{"compound": "Cr-doped Σ5 (210)[001] symmetric tilt grain boundary of bcc Mo", "system": "1 solute atom per 0.89 nm²", "method": "r2SCAN", "remark": "only its sign was checked against measurements; the fracture surfaces are metastable", "solute-induced change in the work of separation per solute atom in the Rice-Wang model, solute staying where cleavage leaves it (negative = embrittling) [eV]": -0.43, "change in work of separation per unit area (solute left in its as-cleaved position) [J/m2]": -0.08}
{"compound": "Pt in the symmetric tilt Σ3(112)/[1-10] GB of fcc Cu", "system": "1 solute atom per 0.63 nm²", "method": "PBEsol", "remark": "only its sign in r2SCAN was checked against measurements", "solute-induced change in the work of separation per solute atom in the Rice-Wang model, solute staying where cleavage leaves it (negative = embrittling) [eV]": 0.13}
{"compound": "Ga at the Mo/TiN coincidence phase boundary, (110) plane of Mo against the N-terminated (111) plane of TiN", "system": "Γ = 1/0.98 atoms/nm², 14:13 interface supercell, twisted by 0.8°, TiN lattice strained 0.2% and -2.7%", "method": "r2SCAN", "remark": "this method missed its lab check; an idealized interface, with no sites tried inside the TiN; the fracture surfaces are metastable", "ΔW_sep per solute atom (Rice-Wang), solute on the Mo fracture surface, negative for embrittlement [eV]": -1.30, "change in work of separation per unit area (solute on the Mo fracture surface) [J/m2]": -0.21}